Task: estimate the rev-vdW-DF2 result for Ag_{Sc}[0] in Ag2 Sb1 Sc1 (#123) (32-atom host supercell).
Answer: mean density of states in a window of roughly ±0.4 eV centred on E_F 0.380 states/eV per atom

Q: What does GFN1-xTB (tight binding) give for a neutral C interstitial in Si6CGe5 (Pm) (24-atom cell) (remark: doubtful: the average over energy may be far from the value at the Fermi level itself, and can even change the other way)?
A: The mean density of states in a window of roughly ±0.4 eV centred on E_F is 0.173 states/eV per atom.